Computed values

- amorphous In-Ga-Zn-O (In:Ga:Zn = 3:2:1), O atom (bonded to 2 In and 1 Ga; 2.75 Å from the defect) at an O vacancy with one H 2.0 Å away (charge -1; as H on metal; the missing O was bonded to 3 In and 1 Ga; the metals nearest to the vacant site are Ga at 1.8 Å, In at 1.8 Å, In at 2.2 Å, In at 2.4 Å and Ga at 3.8 Å): r²SCAN (remark: such values missed their lab check; a learned potential made the glass; it may ionize in a larger cell; metals trap two of the electrons, and in HSE06 such forms are almost never as stable as charge +1) quadrupole coupling C_Q of ¹⁷O 4.97 MHz, field-gradient asymmetry η 0.23
- amorphous In-Ga-Zn-O (In:Ga:Zn = 2:1:3), O atom (bonded to 1 In, 1 Ga and 1 Zn; 2.93 Å from the defect) at an O vacancy holding two H (charge 0; as two H on metals; the missing O was bonded to 2 In and 2 Zn; nearest metals In at 2.2 Å, In at 2.2 Å, Zn at 2.4 Å, Zn at 3.1 Å and Zn at 3.1 Å): LAK on r2SCAN geometries (remark: such values missed their lab check; a learned potential made the glass) quadrupole coupling C_Q of ¹⁷O 4.59 MHz
- a-InZnO (In:Zn = 1:2), O atom (bonded to 1 In and 3 Zn; 2.62 Å from the defect) at an O vacancy (charge 0; the missing O was bonded to 1 In and 3 Zn; nearest metals Zn at 1.5 Å, Zn at 1.7 Å, Zn at 1.8 Å, In at 2.8 Å and In at 2.9 Å): r²SCAN (remark: such values missed their lab check; a learned potential made the glass) quadrupole coupling C_Q of ¹⁷O 3.14 MHz, field-gradient asymmetry η 0.59
- a-InGaO (In:Ga = 1:5), O atom (bonded to 3 Ga at 1.83 to 1.87 Å), quenched sample no. 8, free of defects: HSE06 on r2SCAN geometries (remark: such values missed their lab check; a learned potential made the glass) quadrupole coupling C_Q of ¹⁷O 5.74 MHz
- amorphous In-Ga-Zn-O (In:Ga:Zn = 2:3:1), O atom (bonded to 2 In and 1 Ga; 3.11 Å from the defect) at interstitial H (charge -1; as a hydroxyl; nearest metals Ga at 2.3 Å, Zn at 2.5 Å, Zn at 2.8 Å, Ga at 2.9 Å and In at 2.9 Å): LAK on r2SCAN geometries (remark: such values missed their lab check; a learned potential made the glass; it may ionize in a larger cell; metals trap two of the electrons, and in HSE06 such forms are almost never as stable as charge +1) quadrupole coupling C_Q of ¹⁷O 5.28 MHz
- amorphous In-Ga-Zn-O (In:Ga:Zn = 2:1:1), O atom (bonded to 1 In and 2 Ga; 2.98 Å from the defect) at an O vacancy holding one H (charge +1; as H on metal; the missing O was bonded to 1 In and 2 Ga; nearest metals Ga at 1.7 Å, Ga at 2.2 Å, In at 2.3 Å, In at 3.0 Å and Zn at 3.4 Å): r²SCAN (remark: such values missed their lab check; a learned potential made the glass) quadrupole coupling C_Q of ¹⁷O -4.63 MHz, field-gradient asymmetry η 0.34
- a-InGaO (In:Ga = 1:2), O atom (bonded to 3 Ga; 1.62 Å from the defect) at an O vacancy holding two H (charge +2; as one H on metal and a hydroxyl; the missing O was bonded to 2 In and 1 Ga; nearest metals Ga at 1.9 Å, In at 2.3 Å, In at 2.4 Å, In at 3.4 Å and Ga at 3.5 Å): HSE06 on r2SCAN geometries (remark: such values missed their lab check; a learned potential made the glass; includes a lasting rearrangement of the glass) quadrupole coupling C_Q of ¹⁷O 3.63 MHz
- amorphous Ga-Zn oxide (Ga:Zn = 5:1), O atom (bonded to 3 Ga at 1.82 to 1.95 Å), defect-free, quenched sample 4: HSE06 on r2SCAN geometries (remark: such values missed their lab check; a learned potential made the glass) quadrupole coupling C_Q of ¹⁷O 5.02 MHz
- amorphous In-Ga-Zn-O (In:Ga:Zn = 5:1:6), O atom (bonded to 1 In and 3 Zn; 3.97 Å from the defect) at interstitial H (charge +1; as a hydroxyl; nearest metals Zn at 2.4 Å, Ga at 2.6 Å, Zn at 2.6 Å, Zn at 2.7 Å and In at 2.8 Å): HSE06 on r2SCAN geometries (remark: such values missed their lab check; a learned potential made the glass) quadrupole coupling C_Q of ¹⁷O -2.41 MHz
- amorphous Ga-Zn oxide (Ga:Zn = 1:2), O atom (bonded to 1 Ga and 3 Zn; 3.06 Å from the defect) at interstitial H (charge -1; as H on metal; nearest metals Zn at 1.6 Å, Ga at 2.9 Å, Zn at 3.0 Å, Zn at 3.2 Å and Ga at 3.4 Å): HSE06 on r2SCAN geometries (remark: such values missed their lab check; a learned potential made the glass; usually not the lowest form at this charge) quadrupole coupling C_Q of ¹⁷O 1.58 MHz
- a-InGaO (In:Ga = 3:1), O atom (bonded to 2 In and 1 Ga; 3.68 Å from the defect) at an O vacancy (charge +2; the missing O was bonded to 2 In and 1 Ga; nearest metals Ga at 2.0 Å, In at 2.5 Å, In at 3.0 Å, In at 3.2 Å and Ga at 3.4 Å): r²SCAN (remark: such values missed their lab check; a learned potential made the glass; includes a lasting rearrangement of the glass) quadrupole coupling C_Q of ¹⁷O 5.48 MHz, field-gradient asymmetry η 0.57
- a-InGaO (In:Ga = 1:1), O atom (bonded to 1 In and 2 Ga; 2.13 Å from the defect) at interstitial H (charge -1; as a hydroxyl; nearest metals Ga at 2.6 Å, In at 2.7 Å, In at 2.9 Å, In at 2.9 Å and Ga at 2.9 Å): HSE06 on r2SCAN geometries (remark: such values missed their lab check; a learned potential made the glass; metals trap two of the electrons, and in HSE06 such forms are almost never as stable as charge +1) quadrupole coupling C_Q of ¹⁷O 3.88 MHz
- a-InZnO (In:Zn = 2:1), O atom (bonded to 3 In; 2.58 Å from the defect) at interstitial H (charge -1; as H on metal; nearest metals Zn at 1.6 Å, Zn at 1.8 Å, Zn at 2.9 Å, In at 2.9 Å and In at 3.1 Å): HSE06 on r2SCAN geometries (remark: such values missed their lab check; a learned potential made the glass; usually not the lowest form at this charge) quadrupole coupling C_Q of ¹⁷O 6.63 MHz
- a-InZnO (In:Zn = 1:3), O atom (bonded to 2 In and 2 Zn; 3.31 Å from the defect) at an O vacancy holding one H (charge -1; as H on metal; the missing O was bonded to 3 In and 1 Zn; nearest metals Zn at 1.8 Å, In at 1.9 Å, Zn at 2.0 Å, In at 2.8 Å and In at 3.7 Å): HSE06 on r2SCAN geometries (remark: such values missed their lab check; a learned potential made the glass; it may ionize in a larger cell; metals trap two of the electrons, and in HSE06 such forms are almost never as stable as charge +1; includes a lasting rearrangement of the glass) quadrupole coupling C_Q of ¹⁷O 3.16 MHz
- amorphous In-Ga-Zn-O (In:Ga:Zn = 5:1:3), O atom (bonded to 3 In; to 4 In without the defect; 3.26 Å from the defect) at interstitial H (charge +1; as a hydroxyl; nearest metals In at 2.5 Å, Ga at 2.5 Å, Zn at 2.9 Å, In at 2.9 Å and In at 3.1 Å): LAK on r2SCAN geometries (remark: such values missed their lab check; a learned potential made the glass; includes a lasting rearrangement of the glass) quadrupole coupling C_Q of ¹⁷O 3.95 MHz
- amorphous In-Ga-Zn-O (In:Ga:Zn = 3:1:1), O atom (bonded to 2 In and 1 Zn; 2.73 Å from the defect) at interstitial H (charge -1; as H on metal; nearest metals In at 1.8 Å, In at 1.9 Å, In at 3.1 Å, In at 3.3 Å and Ga at 3.4 Å): HSE06 on r2SCAN geometries (remark: such values missed their lab check; a learned potential made the glass; usually not the lowest form at this charge) quadrupole coupling C_Q of ¹⁷O 5.68 MHz